Crystal & Space group & System & Theory & Remark & Calculated energy band gap [eV] & experiment \\
\hline
PbSrPBr & R3m & +1.5% uniaxial strain along [1-100] & DD-r²SCANH & - & 2.2 & - \\
Mn2Te & #63 & - & HISS & not the ground state & 0.0 & - \\
MgCd3Hf4N8 & C2 & - & hybrid DFT (HSE06) & - & 2.8 & - \\
carbon dioxide & #64 & - & DFT (r2SCAN) & - & 7.3 & - \\
AcAuTeO6 & #149 & lattice fixed to that of AcCuTeO6 & hybrid DFT (HSE06) & doubtful: a missing or small moment may come from starting with too little spin, or none & 0.0 & - \\
CoRu8 & #139 & lattice fixed to that of CoNi8 & HISS & - & 0.0 & - \\
Hf6Al2C & Fm-3m & - & DFT-PBEsol & - & 0.0 & - \\
Hf4ZrTiN4O6 & Cm & - & M06-2X & - & 6.4 & - \\
Mo2CuCo5 & #38 & - & PBEsol+DMFT & - & 0.0 & - \\
CN6O & Pnma & +1.5% biaxial strain in the (001) plane & HSE06+D3(BJ) & - & 4.9 & - \\
BiTlSeTe & P-6m2 & - & BEEF-vdW & - & 0.8 & - \\
V3GeO8 & #71 & - & hybrid DFT (HSE06) & doubtful & 2.0 & - \\
Cd2AlBiO6 & #146 & - & hybrid DFT (HSE06) & - & 2.0 & - \\
PbHg3S2Se2 & #25 & chemically ordered, Amm2 & DFT-PBEsol & - & 0.5 & - \\
MgAgZn2Se4 & #40 & - & optPBE-vdW & - & 0.0 & - \\
ScPdSb2 & #129 & - & PBEsol+SOC & - & 0.0 & - \\
Fe2AgGa3 & P4/mmm & spins alternating (110) planes & hybrid DFT (HSE06) & - & 0.0 & - \\
sulfur & #14 & [001] axis strained uniaxially by -3.6% & rev-vdW-DF2 & - & 2.0 & unstrained S (Fddd): band gap = 2.6 eV (300 K) \\
ordered Hf0.125Zr0.125Ti0.75N & #69 & shear strain of +4.5% between the [100] and [010] directions & DFT (LDA) & - & 0.0 & - \\
BiAsTe & #62 & - & DFT (r2SCAN) & - & 0.3 & - \\
C18H10Cl2O2Te2 & #2 & - & r²SCAN+D3(BJ) & - & 1.0 & - \\
Ir4AgCu & #38 & [010] axis strained uniaxially by -2.4% & DFT (r2SCAN) & - & 0.0 & - \\
Co4PtNi4 & #139 & - & PBEsol+DMFT & - & 0.0 & - \\
MnPtNiIn & F-43m & at 4 GPa & DFT (LDA) & - & 0.0 & - \\
CCl3F3Ge & #12 & +3% axial strain along [100] at fixed cross-section & r²SCAN+rVV10+SOC & - & 5.2 & - \\
lithium oxide & #62 & [001] axis strained uniaxially by -0.75% & DFT-PBEsol & - & 5.7 & unstrained Li2O (Fm-3m): band gap = 8.0 eV (single crystal) \\
Be2Zn3S4Te & #160 & - & WC & - & 1.3 & - \\
TaNb5C6 & #38 & - & DFT (r2SCAN) & - & 0.0 & - \\
Nb2InSn3 & Fdd2 & - & HISS+SOC & - & 0.0 & - \\
NbMoAl6 & #123 & - & LDA+SOC & - & 0.0 & - \\
H2Cd2O3 & P-3m1 & - & HSE06+D3(BJ) & - & 2.1 & - \\
SrMgAg2In2 & #164 & - & hybrid DFT (HSE06) & - & 0.0 & - \\